First-principles data

When La2FePd6 [Fm-3m] (elements: metals) is calculated with r2SCAN meta-GGA, the lowest antisite pair formation energy is 0.75 eV.
When rhombohedral Na2BiSbO6 [R3, rhombohedral] is calculated with r2SCAN meta-GGA, the bulk modulus B_0 is 75 GPa.
We ran the study of doping limits (r2SCAN, against HSE06's band edges) on tetragonal KIn6SbAs4Te2 [P-4m2, tetragonal] and found that its E_pin(p-type) − E_VBM is 0.20 eV and its depth of the n-type pinning level below the bottom of the conduction band is -0.89 eV.
We ran r2SCAN meta-GGA on the (110) facet of full-Heusler Co2FeSi (slab: large) and found that its ΔE_ads(CO) at the r²SCAN level is -1.92 eV.
We ran r2SCAN meta-GGA on triclinic KNa3SiO4 [P-1, triclinic] and found that its elastic shear modulus is 33 GPa and its Young modulus is 83 GPa.
We ran DFT (PBEsol) on the (001) facet of monoclinic Hf5N4Te4 [P2/m, monoclinic] and found that its surface energy per unit area is 0.57 J/m2.
We ran the study of a defect (r2SCAN, against HSE06's band edges) on V_O in monoclinic dizinc pyrophosphate [C2/c, monoclinic] and found that its energy of formation of the defect with the Fermi energy at the gap centre, in the growth limit that favours it is 1.26 eV.
When the (11-20) facet of rhombohedral Li3Ta5V3Fe3Co5Si8 [R3m, rhombohedral] (spin polarization neglected) is calculated with r2SCAN meta-GGA, the surface energy per unit area is 2.77 J/m2.
When the (110) facet of cubic LiIrBe2 [Fm-3m, cubic] is calculated with learned potential, on a structure that it relaxed and DFT didn't, the MLIP adsorption energy of CO at the MLIP-relaxed geometry, without DFT relaxation is -1.57 eV.
We ran r2SCAN+rVV10 on tetragonal Cs2AuN3 [P4/mbm, tetragonal] and found that its D_calc is 5.30 g/cm³ and its cohesive energy of the solid is 3.56 eV/atom.
We ran the study of a defect (r2SCAN+rVV10, along one configuration coordinate) on P on S's site in wurtzite CdS [P63mc] and found that its total Huang-Rhys (HR) factor of the defect centre is 8.9 and its RT width of the acceptor PL band is 0.27 eV.
We ran r2SCAN meta-GGA on monoclinic Lu2O2(O2) [C2/m, monoclinic] and found that its bulk modulus B_0 is 174 GPa.